Simulation summary

r²SCAN run on Hf3Co4Si4 in Immm, orthorhombic finished: modulus of elasticity in shear = 123 GPa, E = 304 GPa
r2SCAN+U run on tetragonal CuRh2O4 finished: modulus of elasticity in shear = 52 GPa, E = 141 GPa
r²SCAN run on YPdAu in I4mm, tetragonal finished: modulus of elasticity in shear = 36 GPa, E = 97 GPa
r²SCAN run on Mn2Co2NiRhSn2 in P-4m2 finished: modulus of elasticity in shear = 79 GPa, E = 204 GPa